At the r²SCAN on HSE06 geometries level, a native N interstitial paired with Al-site Zr in aluminum nitride (AlN) (charge +1, spin 1/2, about C1 symmetry, nucleus: Al with 4 N at 1.86 to 1.91 Å, 2.42 Å from the atom with the most spin) (remark: the isotropic part lacks core polarization) shows an a_iso(²⁷Al) of 40.0 MHz and a b(²⁷Al) = (A∥ − A_iso)/2 of 5.32 MHz.
According to r²SCAN on HSE06 geometries, Y on Al's site next to a vacancy of Al in alpha-Al2O3 (space group R-3c) (charge 0, spin 1/2, about C1 symmetry, nucleus: Al with 6 O at 1.83 to 1.98 Å, 1.98 Å from the atom with the most spin) (remark: a lower, rearranged state exists; the isotropic part lacks core polarization) has an a_iso(²⁷Al) of -12.2 MHz and a b(²⁷Al) = (A∥ − A_iso)/2 of 0.72 MHz.